DFT-HSE06 predicts that ordered NbTiGe0.5Si0.5 [No. 99] (remark: without LO-TO splitting) has a top optical phonon of 411 cm-1.